Simulation summary

We ran DFT (r2SCAN) on chalcopyrite AgGaTe₂ and found that its high-frequency dielectric constant is 9.99, its frequency of the lowest Γ-point optical mode is 30 cm⁻¹, its highest phonon frequency at Γ with the non-analytical term correction is 213 cm⁻¹ and its largest principal static dielectric constant is 12.6. Experiment gives AgGaTe2 (I-42d) an electronic permittivity of 11 (along c, 300 K).

We ran AMSET without the carriers' screening of phonons (r2SCAN's bands fitted to HSE06's, with spin-orbit coupling) on AlTe (P6₃/mmc) and found that its n-type carrier mobility at 600 K computed with AMSET is 67 cm² V⁻¹ s⁻¹, its AMSET-calculated power factor (PF) at 600 K, maximised over electron concentration is 32.2 μW/(cm K²), its AMSET thermopower at n = 10¹⁹ cm⁻³ and T = 600 K is -397 μV K⁻¹, its ZT at optimal n-type doping (T = 600 K, assumed κL) is 1.01, its AMSET electron mobility along the second-best axis at 600 K is 72 cm² V⁻¹ s⁻¹ and its Fröhlich scattering rate for electrons in the pristine material at 600 K is 50.5 per ps.